DFT results

hafnium nickel carbide (HfNiC2) in P4/nmm; PET-OMat-S (machine-learned potential); elastic stiffness constant C44 83.16 GPa; ν (Hill average) 0.284; polycrystalline P-wave velocity 5.958 km s⁻¹; speed of sound (shear waves, polycrystal) 3.271 km s⁻¹; elastic-constant Debye temperature TD 502.2 K
ordered Hf0.5Ti0.5Br3 in P-31m, +3% biaxial strain in the (11-20) plane; rev-vdW-DF2; volume per atom 30.4 Å^3/atom